We ran LDA on rhombohedral Ga4Al3Sb7 (space group #160) and found that its computed largest Eg near the Fermi energy is 0.212 eV and its computed energy gap between occupied and unoccupied states is 0.212 eV.
We ran PBE+D3(BJ) on rhombohedral Al7GaTe4Se4 (space group #160) and found that its computed bandgap energy is 0.59 eV.
When a neutral Se interstitial in ZrSe3 (space group P21/m) (32-atom cell) is calculated with LDA, the electronic density of states near the Fermi level (within about 0.4 eV) is 0.169 states/eV per atom.
We ran LDA on rutile hafnium oxide (space group #136) and found that its unit cell dimension a is 4.777 Å and its lattice constant c is 3.180 Å.
When a vanadium dopant on a tantalum site in hexagonal tantalum diselenide (space group #194) (1 out of 8) is calculated with LDA, the electronic density of states near the Fermi level (within about 0.4 eV) is 0.659 states/eV per atom, the spin polarization near EF is -0.28 %, the total spin moment ms of the cell is 0.271 μB and the largest atomic spin magnetic moment is 0.155 μB.
When monoclinic ScInCd2Al2O8 (space group #6) is calculated with r²SCAN (remark: doubtful: it includes the strain energy of another functional's geometry), the formation enthalpy is -2.46 eV/atom.
When Si3GeN4O2 (space group P1) is calculated with r²SCAN, the volume per atom is 12.3 Å^3/atom.
When a neutral Al-on-Ga antisite in Ga3AlN4 (space group P-43m) (32-atom cell, from the pure elements) is calculated with PET-OMat-S (machine-learned potential), the defect formation energy is -1.85 eV.
When the (110) surface of zinc-blende CuCl (space group F-43m) (5.8 Å film) is calculated with PBE+D3(BJ) (remark: doubtful: the cells may differ in a second way, such as a distortion that only some of them made, so their differences needn't come from the stated change), the computed bandgap energy is 1.54 eV. In the lab, bulk CuCl (F-43m) shows a band gap of 3.4 eV (direct).
When a (10-11)-oriented film of nickel subsulfide (thickness ≈ 8 Å, Cr substituted for the outermost Ni) is calculated with LDA, the electronic density of states near the Fermi level (within about 0.2 eV) is 0.609 states/eV per atom, the spin polarization near EF is 12.60 % and the largest atomic spin magnetic moment is 2.844 μB.
When monoclinic Ge3Si5C4 (space group #6) is calculated with r²SCAN, the unit cell dimension a is 4.871 Å, the b-axis length is 3.001 Å, the lattice constant c is 11.18 Å, the ρ_calc is 4.132 g/cm3, the mean NN distance is 1.933 Å and the interaxial angle β in the conventional cell is 92.28 degrees.
We ran GGA-PBE on hexagonal Zr5AuSn3 (space group #193) and found that its formation enthalpy is -0.60 eV/atom.